Calculated properties

Eu2H3Br (P-3m1), (11-20) surface, 7.9 Å film / DFT-PBEsol / ionization energy: 2.06 eV
Tl2HfSe3 (P21/m), two-dimensional crystal, thickness of 2 layers / r2SCAN+rVV10 / ionization energy: 4.07 eV
Bi2Sb4Se3Te6 (Cm), two-dimensional crystal, layer number N = 1 / rVV10 (remark: doubtful) / ionization energy: 5.33 eV
Sb2SeTe2 (P-1), sheet, 1 layer / LAK / ionization energy: 5.04 eV
(110)-oriented half-Heusler ZrNiGe surface, t_film = 4.1 Å / hybrid DFT (HSE06) / ionization energy: 4.06 eV
(010)-oriented SnGe5 surface (P21/m), H-capped slab of thickness 8.2 Å / DFT-PBEsol / ionization energy: 4.41 eV
ScInTe3 (Cmc21), sheet, 1 layer / DFT (LDA) / ionization energy: 5.35 eV
LiSrBi (Pnma), (100) surface, 12.1 Å film / MVS / ionization energy: 4.07 eV
(11-20)-oriented Ba2AuCuAs2 surface (P-6m2), t_film = 6.6 Å / SG4 / ionization energy: 3.32 eV
(11-20)-oriented KNaPH surface (P3m1), t_film = 9.9 Å / r2SCAN+D3(BJ)-ATM / ionization energy: 3.08 eV
(100)-oriented InPO4 surface (I-4), t_film = 7.8 Å / hybrid DFT (HSE06) / ionization energy: 9.52 eV
RbMgSbBr6 (P312), (11-20) surface, 3.5 Å film / HSEsol (remark: doubtful: the cell's symmetry or starting geometry may have kept it from a lower structure) / ionization energy: 6.91 eV
(11-20)-oriented CsO3Br surface (R3m), t_film = 16.1 Å / DFT (LDA) / ionization energy: 6.75 eV
(100)-oriented LiZnPO4 surface (I-4), t_film = 9.5 Å / optB88-vdW / ionization energy: 7.65 eV
(11-20)-oriented GdZnPO surface (R-3m), t_film = 5.8 Å / DFT-PBEsol / ionization energy: 4.21 eV
alpha-Rb2Te (Pnma), (010) surface, 11.0 Å film / DFT (r2SCAN) / ionization energy: 3.32 eV [experiment: Rb2Te (phase not stated): ionisation energy = 3.7 eV (photoemission threshold)]
(010)-oriented SrCa2Te3 surface (Immm), t_film = 16.1 Å / HSE03 / ionization energy: 4.92 eV
(11-20)-oriented ordered Si0.5Sn0.5 surface (P63mc), H-capped slab of thickness 4.2 Å / DFT (r2SCAN) / ionization energy: 5.59 eV
In4Ga2Te3Se3 (Cm), two-dimensional crystal, layer number N = 1 / r2SCAN+rVV10 (remark: doubtful) / ionization energy: 5.48 eV
(110)-oriented Sr2RuH6 surface (Fm-3m), t_film = 10.6 Å / TM / ionization energy: 3.86 eV
LiZnCl3, neutral lithium vacancy defect (Vac_{Li}) in a sheet, 40 atoms per supercell / HISS (remark: doubtful) / ionization energy: 8.63 eV
ilmenite-type SnTiO3 (R-3), sheet, 2 layers / optPBE-vdW / ionization energy: 5.06 eV
BaCu2Se2 (P-3m1), (11-20) surface, 10.4 Å film / r2SCAN+D4 / ionization energy: 3.44 eV
(100)-oriented CsPb2Cl5 surface (Immm), t_film = 6.5 Å / DFT-PBEsol / ionization energy: 6.01 eV